Simulation summary

formula; symmetry; case; functional; remark; calculated direct gap E_g,dir [eV]
TiSn2S5Se; P3m1; uniaxial strain ε = +2.25% along [0001]; rev-vdW-DF2; doubtful: the gap is so narrow that the bands may be crossed or inverted; 0.237